Calculated properties

B2 TiOs (Pm-3m) / PW91 / computed band gap 0.00 eV; vs experiment: band gap 0 eV (B2, a metal, no gap)